Calculated properties

At the optB88-vdW//r2SCAN+rVV10 level, (cyclopentadienyl)tris(dimethylamido)hafnium adsorbed on a full inhibitor layer of butyltrihydroxysilane (bound by Si(nBu)(OH)3 → SiC4H11O3* + ½ H2; 5.1 per nm²), less one molecule per cell, on bare Ru(0001) (1.57 nm² cell) (remark: not checked against measurements; the reference layer relaxed to a lower form) shows a molecular E$_{ads}$, negative for exothermic adsorption of -0.95 eV.

According to rev-vdW-DF2//r2SCAN+rVV10, RuO4 adsorbed on 0.50 ML O/W(110) in the (2×1) phase (3-fold hollow sites) (cell footprint 1.13 nm²) (remark: not checked against measurements; a bond of the adsorbed molecule is much longer than in the gas; includes a rearrangement of the surface) has a molecular E$_{ads}$, negative for exothermic adsorption of -6.49 eV.